{"compound": "a-InGaZnO4 model prepared by cooling at 270 K/ps", "system": "In atom (neighbours O at 2.13, 2.15, 2.16, 2.18, 2.19 and 2.50 Å; nearest metal Zn at 2.98 Å; 4.76 Å from the defect) at an O vacancy (charge +1; the missing O was bonded to 1 In and 2 Zn; nearest metals Zn at 1.7 Å, In at 1.9 Å, Zn at 2.3 Å, In at 3.3 Å and Zn at 3.3 Å)", "method": "LAK on r²SCAN geometries", "remark": "not checked against measurements; a learned potential made the glass; it may ionize in a larger cell; the isotropic part lacks core polarization; this form is never the stable one in HSE06", "isotropic ¹¹⁵In HFCC [MHz]": 116, "weakest principal hyperfine coupling to the indium-115 nucleus [MHz]": 114, "second-strongest principal hyperfine coupling to the indium-115 nucleus [MHz]": 114, "principal ¹¹⁵In hyperfine coupling constant of greatest magnitude [MHz]": 121}